CuSb [#194] | DFT (r2SCAN) | formation energy: 0.04 eV atom⁻¹
Zr2Cu2Zn [#127] | DFT (r2SCAN) | mean Zr Bader volume: 15.0 Å^3 | mean Cu Bader volume: 17.8 Å^3 | mean Zn Bader volume: 18.8 Å^3
Nb6MoPt [#139] | DFT (r2SCAN) | absorptive part of the interband relative permittivity at 0.5 eV: 114 | absorptive part of the interband relative permittivity at 0.75 eV: 77 | absorptive part of the interband relative permittivity at 1 eV: 64 | absorptive part of the interband relative permittivity at 1.25 eV: 47 | absorptive part of the interband relative permittivity at 1.5 eV: 40 | absorptive part of the interband relative permittivity at 2 eV: 30
SrIr [P63/mmc] | DFT (r2SCAN) | Ir 5d electron count per atom (filled states): 8.3 | DOS-weighted average of E − EF over occupied Ir 5d states: -2.38 eV
K5PPo [P4/mmm] | r²SCAN shifted to the HSE06 gap + SOC | long-wavelength refractive index: 2.32 | high-frequency dielectric constant ε∞: 5.39 | refractive index at 589 nm: 2.65 | optical birefringence (λ → ∞): 0.033 | birefringence value (Δn) at λ = 589 nm: 0.106 | optical absorption edge at 1 μm⁻¹ (direct transitions only): 0.98 eV
Ag5PTe6 [#12] | r²SCAN+rVV10 | ⟨q_Bader⟩(Ag): 0.17 e | ⟨q_Bader⟩(P): -0.06 e | ⟨q_Bader⟩(Te): -0.13 e
BiGaO3 [#99] | hybrid DFT (HSE06) | calculated min. direct gap: 3.81 eV | calculated SOC-corrected band gap: 2.64 eV | calculated minimum direct band gap with spin-orbit coupling: 3.43 eV
C28H28N4O2S2 [P-1] | r²SCAN + SOC | hole-band spin splitting: 0.00 meV | coefficient α of the SOC-induced valence-band spin splitting: 0.00 eV Å | spin splitting of the conduction band: 0.00 meV | CB spin-splitting coefficient α: 0.00 eV Å
Y6Ni2Ru [#71] | DFT (r2SCAN) | Y 4d partial density of states at the Fermi level per eV per Y atom: 0.92 | Ni 3d partial density of states at the Fermi level per eV per Ni atom: 0.49 | Ru 4d partial density of states at the Fermi level per eV per Ru atom: 0.39
Y5PtIn2 [Pbam] | DFT (r2SCAN) | In 5p electron count per atom (filled states): 2.6 | DOS-weighted average of E − EF over occupied In 5p states: -1.50 eV
Ag2Sc2PuS6 [C2/m] | DFT (r2SCAN) | effective hole mass 18° away from the [101] direction: 0.82 m₀ | effective hole mass 17° away from the [10−1] direction: 1.1 m₀ | hole effective mass along b: 2.8 m₀
Y3Ag2Ga [#164] | DFT (r2SCAN) | σ_abs/V for a small spherical nanoparticle in water at λ = 400–700 nm: 20 μm²/μm³ | σ_abs/V for a small spherical nanoparticle in water at λ = 700–1350 nm: 8.3 μm²/μm³
CePrN2 [#166] | DFT (r2SCAN) | main component Vzz of the EFG tensor at N: 0.19 ×10²¹ V/m² | ηQ(N): 0.00 | magnitude of e²qQ/h at the N site: 0.094 MHz | maximum nitrogen nuclear quadrupole resonance (NQR) frequency: 0.070 MHz
Ca2Al3 [#43] | DFT (r2SCAN) | hyperbolic bandwidth: 0.00 eV | average imaginary part of the interband relative permittivity (800–2500 nm): 46
CsTlAgCl3 [#11] | r²SCAN+rVV10 | mean Cs Bader volume: 37.0 Å^3 | mean Tl Bader volume: 31.1 Å^3 | mean Ag Bader volume: 22.4 Å^3 | mean Cl Bader volume: 32.2 Å^3
Ba2Au3Ga4Bi [P-4m2] | DFT (r2SCAN) | Ba 5d partial density of states at the Fermi level per eV per Ba atom: 0.42 | Au 5d partial density of states at the Fermi level per eV per Au atom: 0.075 | Ga 4s partial density of states at the Fermi level per eV per Ga atom: 0.038 | Ga 4p partial density of states at the Fermi level per eV per Ga atom: 0.39 | Bi 6s partial density of states at the Fermi level per eV per Bi atom: 0.019 | Bi 6p partial density of states at the Fermi level per eV per Bi atom: 0.21